DFT results

When C10H6Te2 [P-1] (-3.6% biaxial strain in the (001) plane, other dimensions held) is calculated with rVV10, the hole effective mass mh* harmonically averaged over directions is 1.286 mₑ, the E_strained − E_unstrained is 3.853 meV/atom and the average in-plane stress (tensile positive) is -1.647 GPa.
We ran r2SCAN+D3(BJ) on P4S9 [P2_1/c, #14] (ε_[100] = -1%, uniaxial) (remark: doubtful) and found that its hole effective mass mh* harmonically averaged over directions is 2.784 mₑ.
We ran PBEsol on Cs2LiRhF6 [Fm-3m, #225] (remark: doubtful) and found that its hole effective mass mh* harmonically averaged over directions is 8.148 mₑ.
We ran LDA on In4SeS3 [Cm] and found that its hole effective mass mh* harmonically averaged over directions is 0.154 mₑ.
We ran r2SCAN+D3(BJ) on PtZr2S3Se3 [R3, #146] and found that its hole effective mass mh* harmonically averaged over directions is 0.469 mₑ and its median optical excitation energy is 3.111 eV.
When Ga7AlTe2Se6 [P3m1] (+1% uniaxial strain along [1-100]) is calculated with r2SCAN+D3(BJ), the hole effective mass mh* harmonically averaged over directions is 0.329 mₑ, the E_strained − E_unstrained is 0.639 meV/atom and the uniaxial tensile stress (negative in compression) is 0.866 GPa.
When C10H8N6 [P2_1/c, #14] (sheared by +1.12% between the [100] and [010] axes) is calculated with rVV10 (remark: doubtful), the hole effective mass mh* harmonically averaged over directions is 3.086 mₑ.
When a sheet of WMoS3Se is calculated with GFN1-xTB (tight binding) (remark: doubtful), the hole effective mass mh* harmonically averaged over directions is 1.332 mₑ.
We ran MS0 on Ca2Ag2ZrSe4S [Cm, #8] and found that its hole effective mass mh* harmonically averaged over directions is 0.485 mₑ.
When C26H12S8 [P-1, #2] (under 2 GPa pressure) is calculated with HSE06+D3(BJ) (remark: doubtful), the hole effective mass mh* harmonically averaged over directions is 0.813 mₑ.
We ran SOGGA11 on Pb3O4 [Pbam, #55] (ε_[100] = -0.5%, uniaxial) and found that its hole effective mass mh* harmonically averaged over directions is 0.720 mₑ.
We ran rSCAN on Cs3TaS4 [I-42m, #121] and found that its hole effective mass mh* harmonically averaged over directions is 2.436 mₑ.
We ran r2SCAN+rVV10 on C2H9N11O8 [C2/c] (at 2 GPa) and found that its hole effective mass mh* harmonically averaged over directions is 3.990 mₑ.
When Sc2ZnSnN4 [Pm, #6] is calculated with HSE06 (remark: doubtful), the hole effective mass mh* harmonically averaged over directions is 1.587 mₑ.
We ran MS2 on MgZrTe2 [P6_3/mmc, #194] (remark: doubtful: the gap is so narrow that the bands may be inverted) and found that its hole effective mass mh* harmonically averaged over directions is 0.680 mₑ.
When cinnabar (HgS) (under 1.5 GPa pressure) is calculated with TPSS, the hole effective mass mh* harmonically averaged over directions is 1.100 mₑ.
We ran rev-vdW-DF2 on CdGeI4 [C2/m, #12] (remark: doubtful) and found that its hole effective mass mh* harmonically averaged over directions is 0.832 mₑ.
When Al3BN4 [R3m, #160] is calculated with revTPSS, the hole effective mass mh* harmonically averaged over directions is 0.683 mₑ.
When SiH2Br2 [C2/c, #15] (under 6 GPa pressure) is calculated with HISS (remark: doubtful), the hole effective mass mh* harmonically averaged over directions is 1.109 mₑ.
When Al8P5Bi3 [Amm2, #38] is calculated with mTASK, the hole effective mass mh* harmonically averaged over directions is 0.313 mₑ.
When C14H26NiO6 [P-1, #2] is calculated with HSE06 (remark: doubtful), the hole effective mass mh* harmonically averaged over directions is 4.694 mₑ.
When Ca4Mg2As2BiSb [Cm] (+1% uniaxial strain along [001], other dimensions held) is calculated with r²SCAN, the hole effective mass mh* harmonically averaged over directions is 0.462 mₑ.
When Mn2GeSe4 [I-42m, #121] is calculated with r²SCAN (remark: doubtful: it relaxed to a cell whose proportions differ from the given one's by over 8%), the hole effective mass mh* harmonically averaged over directions is 1.892 mₑ, the G_Hill is 13.40 GPa, the Young's modulus E in the Hill approximation is 35.18 GPa, the maximum site-projected spin moment is 4.350 Bohr magnetons and the atomic orbital magnetic moment (most magnetic element) is 0.007 Bohr magnetons.
We ran rMGGAC on AlAsSiS [P3m1] (+0.5% biaxial strain in the (0001) plane) and found that its hole effective mass mh* harmonically averaged over directions is 0.620 mₑ and its median optical excitation energy is 5.676 eV.
When BePb3Te3S [R3m] is calculated with r²SCAN, the hole effective mass mh* harmonically averaged over directions is 0.375 mₑ.
When B2Al5P7 [R3m, #160] (under 6 GPa pressure) is calculated with PBEsol, the hole effective mass mh* harmonically averaged over directions is 0.372 mₑ.
We ran PBEsol on ScAgHfS4 [Imma, #74] (lattice parameters set to ScAgHfSe4 values) and found that its hole effective mass mh* harmonically averaged over directions is 0.411 mₑ.
When Zn4P6N12S [I-43m, #217] (ε_[111] = -1.5%, uniaxial) is calculated with HSE06 (remark: doubtful), the hole effective mass mh* harmonically averaged over directions is 1.906 mₑ.
We ran r²SCAN on Au8SiGe3S12 [P1, #1] (lattice parameters set to Ag8SiGe3S12 values) and found that its hole effective mass mh* harmonically averaged over directions is 1.104 mₑ.
When C2H6Hg2O6S2 [C2/c] (at 1.5 GPa) is calculated with rVV10 (remark: doubtful), the hole effective mass mh* harmonically averaged over directions is 2.049 mₑ.
We ran PBEsol on Ga7AlN8 [Cm, #8] (under 8 GPa pressure) and found that its hole effective mass mh* harmonically averaged over directions is 0.557 mₑ.
Experimentally, unstrained ZnO (wurtzite, P63mc) has a hole mass of 0.59 m_e. When rock-salt ZnO [Fm-3m] (-1% uniaxial strain along [111]) is calculated with r²SCAN (remark: doubtful), the hole effective mass mh* harmonically averaged over directions is 0.779 mₑ.